DFT results

According to r2SCAN+rVV10, the reaction Si-O + HCl → Si-Cl + H-O of one molecule with one Si-O bond in phosphorus-doped oxide (PSG) with 1 P per 8 Si (Si₃₂P₄O₇₄ cell) (at one 1.63 Å bond picked for a low transition state, with the attacked Si bonded to 4 O, and the leaving O to 2 Si at an angle of 137° to the bond) (remark: the glass is a bond-switching model) has a zero-point correction to the energy of the molecule beside the bond before it reacts (relative to the free gas and the empty glass) of 0.05 eV and a zero-point correction to the reaction energy (from the free gas and the empty glass) of 0.13 eV.
At the r2SCAN+rVV10 level, the reaction Si-C + H2 → Si-H + H-C of one molecule with one Si-C bond in amorphous SiOCN network in which 11% of the atoms are hydrogen (simulation cell Si₄₀O₄₀N₁₈C₁₀H₁₄) (at one 1.99 Å bond picked for a low transition state, with the attacked Si bonded to 2 O, 1 N and 1 C, and the leaving C to 4 Si at angles of 101°, 109° and 119° to the bond) (remark: the glass is a bond-switching model) shows a zero-point correction to the energy of the molecule beside the bond before it reacts (relative to the free gas and the empty glass) of 0.04 eV and a zero-point correction to the reaction energy (from the free gas and the empty glass) of 0.30 eV.
At the r2SCAN+rVV10 level, the reaction Si-Si + H2 → Si-H + H-Si of one molecule with one Si-Si bond in hydrogenated amorphous silicon carbide (SiC:H) with 42% H (modelled as Si40C44H60) (at one 2.49 Å bond picked for a low product, with the attacked Si bonded to 3 C and 1 Si, and the leaving Si to 1 H, 2 C and 1 Si at angles of 96°, 107° and 119° to the bond) (remark: the glass is a bond-switching model) shows a zero-point correction to the energy of the molecule beside the bond before it reacts (relative to the free gas and the empty glass) of 0.18 eV and a zero-point correction to the reaction energy (from the free gas and the empty glass) of 0.21 eV.
According to r2SCAN+rVV10, the reaction B-C + NH3 → B-NH2 + H-C of one molecule with one B-C bond in amorphous SiBCN network in which 8% of the atoms are hydrogen (simulation cell Si₂₈B₂₄N₅₄C₈H₁₀) (at one 1.55 Å bond picked as typical, with the attacked B bonded to 2 N and 1 C, and the leaving C to 2 B and 2 Si at angles of 99°, 111° and 118° to the bond) (remark: the glass is a bond-switching model; other bonds change too; this glass's gap and easiest reactions may be those of defects) has a zero-point correction to the energy of the molecule beside the bond before it reacts (relative to the free gas and the empty glass) of 0.16 eV.
According to r2SCAN+rVV10, the reaction Si-H + H2O → Si-OH + H2 of one molecule with one Si-H bond in amorphous H₁₂Si₁₀₈ (a-Si:H, 10 at.% H) (at one 1.5 Å bond picked as typical, with the attacked Si bonded to 2 H and 2 Si, and the leaving H to 1 Si) (remark: a learned potential made the glass; some cells of the glass have a lower form) has a zero-point correction to the energy of the molecule beside the bond before it reacts (relative to the free gas and the empty glass) of 0.07 eV, a zero-point correction to the transition-state energy (relative to the free gas and the empty glass) of -0.06 eV and a zero-point correction to the reaction energy (from the free gas and the empty glass, with the by-product removed to the gas) of -0.15 eV.
According to r2SCAN+rVV10, the reaction Si-C + H2S → Si-SH + H-C of one molecule with one Si-C bond in hydrogenated amorphous silicon carbonitride (SiCN:H) with 39% H (modelled as Si36N22C28H54) (at one 1.85 Å bond picked as typical, with the attacked Si bonded to 1 H, 1 N and 2 C, and the leaving C to 1 H and 3 Si at angles of 106°, 110° and 116° to the bond) (remark: the glass is a bond-switching model) has a zero-point correction to the energy of the molecule beside the bond before it reacts (relative to the free gas and the empty glass) of 0.07 eV and a zero-point correction to the reaction energy (from the free gas and the empty glass) of 0.17 eV.
At the r2SCAN+rVV10 level, the reaction Ti-O + H2O → Ti-OH + H-O of one molecule with one Ti-O bond in amorphous SrTiO3 (at one 1.96 Å bond picked for a low product, with the attacked Ti bonded to 5 O, and the leaving O to 2 Ti and 1 Sr at angles of 103° and 121° to the bond) (remark: a learned potential made the glass; other bonds change too) shows a zero-point correction to the energy of the molecule beside the bond before it reacts (relative to the free gas and the empty glass) of 0.12 eV.
At the r2SCAN+rVV10 level, the reaction Si-CH3 + H2 → Si-H + CH4 of one molecule with one Si-CH3 bond in organosilicate glass (SiCOH) with two methyl groups to three Si (modelled as Si27C18O45H54) (at one 1.84 Å bond picked as typical, with the attacked Si bonded to 3 O and 1 C, and the leaving C to 3 H and 1 Si at angles of 110°, 110° and 111° to the bond) (remark: the glass is a bond-switching model) shows a zero-point correction to the energy of the molecule beside the bond before it reacts (relative to the free gas and the empty glass) of 0.03 eV and a zero-point correction to the reaction energy (from the free gas and the empty glass, with the by-product removed to the gas) of 0.19 eV.
At the r2SCAN+rVV10 level, the reaction Si-O + H2O → Si-OH + H-O of one molecule with one Si-O bond in a-Al₂SiO₅ (at one 1.61 Å bond picked for a low transition state, with the attacked Si bonded to 4 O, and the leaving O to 1 Si and 1 Al at an angle of 122° to the bond) (remark: a learned potential made the glass; other bonds change too) shows a zero-point correction to the energy of the molecule beside the bond before it reacts (relative to the free gas and the empty glass) of 0.13 eV.
According to r2SCAN+rVV10, the reaction Si-O + HF → Si-F + H-O of one molecule with one Si-O bond in Si₄₄O₆₆ model of amorphous SiOₓ with x = 1.5 (at one 1.63 Å bond picked as typical, with the attacked Si bonded to 3 O and 1 Si, and the leaving O to 2 Si at an angle of 137° to the bond) (remark: the glass is a bond-switching model) has a zero-point correction to the energy of the molecule beside the bond before it reacts (relative to the free gas and the empty glass) of 0.07 eV, a zero-point correction to the transition-state energy (relative to the free gas and the empty glass) of 0.06 eV and a zero-point correction to the reaction energy (from the free gas and the empty glass) of 0.10 eV.
At the r2SCAN+rVV10 level, the reaction Si-O + H2 → Si-H + H-O of one molecule with one Si-O bond in bridged organosilica glass (SiCOH) with 25% CH₂ and 75% O bridges (simulated as Si₃₂C₁₆O₄₈H₃₂) (at one 1.63 Å bond picked as typical, with the attacked Si bonded to 4 O, and the leaving O to 2 Si at an angle of 144° to the bond) (remark: the glass is a bond-switching model) shows a zero-point correction to the energy of the molecule beside the bond before it reacts (relative to the free gas and the empty glass) of 0.02 eV, a zero-point correction to the transition-state energy (relative to the free gas and the empty glass) of 0.13 eV and a zero-point correction to the reaction energy (from the free gas and the empty glass) of 0.26 eV.
At the r2SCAN+rVV10 level, the reaction Si-CH3 + HF → Si-F + CH4 of one molecule with one Si-CH3 bond in methyl-terminated OSG (SiCOH) with Me/Si ≈ 0.33 (Si₃₀C₁₀O₅₅H₃₀ cell) (at one 1.83 Å bond picked for a low transition state, with the attacked Si bonded to 3 O and 1 C, and the leaving C to 3 H and 1 Si at angles of 109°, 111° and 113° to the bond) (remark: the glass is a bond-switching model) shows a zero-point correction to the energy of the molecule beside the bond before it reacts (relative to the free gas and the empty glass) of 0.08 eV, a zero-point correction to the transition-state energy (relative to the free gas and the empty glass) of -0.03 eV and a zero-point correction to the reaction energy (from the free gas and the empty glass, with the by-product removed to the gas) of 0.04 eV.